Simulation summary

r²SCAN with HSE06's shift gives amorphous Ge31Se69 (remark: a learned potential made the glass; this method failed a lab check: Tauc gap, between like materials) a theoretical Tauc gap of 1.560 eV.
r²SCAN with HSE06's shift predicts that amorphous Si54Al28Zr18 oxide (remark: a learned potential made the glass) has a theoretical Tauc gap of 5.742 eV and a refractive index at 633 nm of 1.627.
r²SCAN with HSE06's shift gives amorphous (ZrO₂)₀.₈₉₅(Al₂O₃)₀.₁₀₅ (remark: a learned potential made the glass) a theoretical Tauc gap of 5.250 eV and a refractive index at 633 nm of 2.105.
r²SCAN with HSE06's shift gives amorphous Al₀.₈₈Si₀.₁₂O₁.₂₁₃N₀.₂₃₁ (remark: a learned potential made the glass) a theoretical Tauc gap of 5.100 eV and a refractive index at 633 nm of 1.730.
r²SCAN with HSE06's shift gives amorphous Ge₁₃Te₆₀Se₂₇ (remark: a learned potential made the glass; this method failed a lab check: Tauc gap, between like materials) a theoretical Tauc gap of 0.831 eV.
r²SCAN with HSE06's shift predicts that amorphous (Bi₂O₃)₀.₂₂₆(TiO₂)₀.₃₁(Al₂O₃)₀.₀₆₅(TeO₂)₀.₄ (remark: a learned potential made the glass) has a theoretical Tauc gap of 3.726 eV and a refractive index at 633 nm of 2.236.
r²SCAN with HSE06's shift predicts that amorphous (Al₂O₃)₀.₃₇₉(SiO₂)₀.₄₄₁(TiO₂)₀.₁₇₉ (remark: a learned potential made the glass) has a theoretical Tauc gap of 4.522 eV and a refractive index at 633 nm of 1.676.
r²SCAN with HSE06's shift predicts that amorphous (SiO₂)₀.₆₂(BaO)₀.₃₈ (remark: a learned potential made the glass) has a theoretical Tauc gap of 6.138 eV and a refractive index at 633 nm of 1.635.
r²SCAN with HSE06's shift gives amorphous (ZrO₂)₀.₃₉(TiO₂)₀.₃₅(SiO₂)₀.₂₆ (remark: a learned potential made the glass) a theoretical Tauc gap of 4.520 eV and a refractive index at 633 nm of 2.048.
r²SCAN with HSE06's shift gives amorphous (TiO₂)₀.₄₉₇(Nb₂O₅)₀.₁₅₉(GeO₂)₀.₂₂₉(La₂O₃)₀.₁₁₅ (remark: a learned potential made the glass) a theoretical Tauc gap of 4.356 eV and a refractive index at 633 nm of 2.145.
r²SCAN with HSE06's shift gives amorphous (PbO)₀.₄₂₄(ZrO₂)₀.₄(Al₂O₃)₀.₁₇₆ (remark: a learned potential made the glass) a theoretical Tauc gap of 3.383 eV and a refractive index at 633 nm of 2.136.
r²SCAN with HSE06's shift predicts that amorphous (SiO₂)₀.₅₁(CaO)₀.₄₉ (remark: a learned potential made the glass) has a theoretical Tauc gap of 6.295 eV and a refractive index at 633 nm of 1.644.
r²SCAN with HSE06's shift predicts that amorphous Ge₄₈Se₁₅S₃₇ (remark: a learned potential made the glass; this method failed a lab check: Tauc gap, between like materials) has a theoretical Tauc gap of 0.909 eV.
r²SCAN with HSE06's shift gives amorphous (SiO₂)₀.₈₄₅(TiO₂)₀.₁₂₄(Na₂O)₀.₀₃₁ (remark: a learned potential made the glass) a theoretical Tauc gap of 5.048 eV and a refractive index at 633 nm of 1.532.
r²SCAN with HSE06's shift predicts that amorphous (SiO₂)₀.₇₇₇(MgO)₀.₁₆(Y₂O₃)₀.₀₆₄ (remark: a learned potential made the glass) has a theoretical Tauc gap of 6.530 eV and a refractive index at 633 nm of 1.573.
r²SCAN with HSE06's shift gives amorphous Si55Mg35Zr10 oxide (remark: a learned potential made the glass) a theoretical Tauc gap of 5.711 eV and a refractive index at 633 nm of 1.636.
r²SCAN with HSE06's shift gives amorphous (Nb₂O₅)₀.₁₄₃(ZrO₂)₀.₂₆₃(TeO₂)₀.₅₉₄ (remark: a learned potential made the glass) a theoretical Tauc gap of 3.786 eV and a refractive index at 633 nm of 2.158.
r²SCAN with HSE06's shift gives amorphous Ge₂₃Si₁₁Se₄₀S₂₆ (remark: a learned potential made the glass; this method failed a lab check: Tauc gap, between like materials) a theoretical Tauc gap of 1.742 eV.
r²SCAN with HSE06's shift predicts that amorphous Si₀.₈₄Sr₀.₁₆O₀.₃₄₉N₀.₉₉₄ (remark: a learned potential made the glass) has a theoretical Tauc gap of 4.364 eV and a refractive index at 633 nm of 1.905.
r²SCAN with HSE06's shift predicts that amorphous Ta61Hf26Y13 oxide (remark: a learned potential made the glass) has a theoretical Tauc gap of 4.767 eV and a refractive index at 633 nm of 2.073.
r²SCAN with HSE06's shift gives amorphous Ge₂₈Sb₅Te₂₄Se₄₃ (remark: a learned potential made the glass; this method failed a lab check: Tauc gap, between like materials) a theoretical Tauc gap of 1.047 eV.
r²SCAN with HSE06's shift gives amorphous (Al₂O₃)₀.₇₉(Y₂O₃)₀.₂₁ (remark: a learned potential made the glass) a theoretical Tauc gap of 5.801 eV and a refractive index at 633 nm of 1.737.
r²SCAN with HSE06's shift predicts that amorphous (Al₂O₃)₀.₅₂₈(B₂O₃)₀.₃₂₄(SiO₂)₀.₁₄₈ (remark: a learned potential made the glass) has a theoretical Tauc gap of 6.600 eV and a refractive index at 633 nm of 1.603.
r²SCAN with HSE06's shift gives amorphous Ga₁₉Si₁₁Te₅₁Se₁₉ (remark: a learned potential made the glass; this method failed a lab check: Tauc gap, between like materials) a theoretical Tauc gap of 0.987 eV.
r²SCAN with HSE06's shift gives amorphous Si53Al40Ba7 oxynitride with 10% N (remark: a learned potential made the glass) a theoretical Tauc gap of 6.021 eV and a refractive index at 633 nm of 1.614.
r²SCAN with HSE06's shift predicts that amorphous Sb₃₈Te₃₄Se₂₈ (remark: a learned potential made the glass; this method failed a lab check: Tauc gap, between like materials) has a theoretical Tauc gap of 0.971 eV.
r²SCAN with HSE06's shift gives amorphous (SiO₂)₀.₇₁₈(Al₂O₃)₀.₁₉₂(P₂O₅)₀.₀₉ (remark: a learned potential made the glass) a theoretical Tauc gap of 7.142 eV and a refractive index at 633 nm of 1.501.
r²SCAN with HSE06's shift predicts that amorphous Si19Ge14S36Se31 (remark: a learned potential made the glass; this method failed a lab check: Tauc gap, between like materials) has a theoretical Tauc gap of 2.296 eV.
r²SCAN with HSE06's shift gives amorphous Ge₃₁Te₆Se₆₃ (remark: a learned potential made the glass; this method failed a lab check: Tauc gap, between like materials) a theoretical Tauc gap of 1.378 eV.
r²SCAN with HSE06's shift predicts that amorphous (ZnO)₀.₆₈₂(In₂O₃)₀.₁₃₆(WO₃)₀.₁₈₂ (remark: a learned potential made the glass) has a theoretical Tauc gap of 3.268 eV and a refractive index at 633 nm of 2.089.
r²SCAN with HSE06's shift predicts that amorphous (ZrO₂)₀.₅(HfO₂)₀.₃₆(MgO)₀.₁₄ (remark: a learned potential made the glass) has a theoretical Tauc gap of 5.210 eV and a refractive index at 633 nm of 2.109.
r²SCAN with HSE06's shift gives amorphous (SiO₂)₀.₆₂₁(Y₂O₃)₀.₁₄₉(MgO)₀.₂₃ (remark: a learned potential made the glass) a theoretical Tauc gap of 6.401 eV and a refractive index at 633 nm of 1.662.